| Compound | Symmetry | System | Functional | Result | experiment |
|---|---|---|---|---|---|
| InGaAlAs3 | Imm2 | - | DFT-PBEsol | lattice constant a 4.101 Å; lattice constant b 4.108 Å; lattice constant c 17.46 Å; density 4.927 g/cm³; mean distance to the nearest neighbour 2.491 Å; shortest distance between two atoms 2.465 Å | - |
| Pt3Au | C2/c | - | DFT-PBEsol | lattice constant a 9.698 Å; lattice constant b 5.589 Å; lattice constant c 4.838 Å | - |
| MnTe2 | Pa-3 | - | DFT-PBE | lattice constant a 6.684 Å; density 6.898 g/cm³; mean distance to the nearest neighbour 2.753 Å; shortest distance between two atoms 2.753 Å | a = 6.95 Å (C2 (pyrite type), diffraction), density = 6.15 g/cm³ (from lattice constant) |
| ordered PbTe0.5S0.5 | P4/mmm | - | DFT-PBEsol | lattice constant a 4.383 Å; lattice constant c 6.202 Å | - |
| HfSe2 | P-3m1 | P(Se) defect, 5.56% P-doped, under -3% (0001) epitaxial strain | PBE+D3(BJ) | lattice constant a 3.604 Å; lattice constant c 6.091 Å; mean distance from the doped site to its 3 nearest neighbours 2.526 Å; change in volume per atom -0.718 % | - |
| Ti4CN3 | Pm-3m | F(C) defect, 1 out of 4 | DFT-PBEsol | lattice constant a 4.241 Å; mean distance from the doped site to its 6 nearest neighbours 2.275 Å; change in volume per atom 1.034 % | - |
| NaGeN | P6_3mc | - | DFT-PBE | lattice constant a 3.104 Å; lattice constant c 10.51 Å; density 4.151 g/cm³; mean distance to the nearest neighbour 2.176 Å; shortest distance between two atoms 2.024 Å | - |
| WMo3SSe7 | P3m1 | I substituting for Se (site 1 of 7), 1 in 21 | PBE+D3(BJ) | lattice constant a 3.265 Å; lattice constant c 25.51 Å; mean distance from the doped site to its 3 nearest neighbours 2.766 Å; change in volume per atom 0.959 % | - |